First-principles data

Task: estimate the PBEsol ΔSCF on r²SCAN+rVV10 geometries result for a C atom (bonded to H, 2 C and Zr; one of 5 alike) of intact adsorbed ZrCp(NMe2)3 on dried amorphous SiO2, with strained, exposed Si and 1.4 free OH per nm² (coverage 0.69 per nm²) (remark: not checked against measurements; one small patch, and a learned potential made the glass; the surface is metastable, as it has a lower form; partly dissociated, with a bond stretched by over 18%; at best metastable, as a reacted form is lower).
Answer: carbon 1s core-level binding-energy shift relative to carbon bonded to H, 2 carbon and Zr in gaseous cyclopentadienyltris(dimethylamino)zirconium 1.29 eV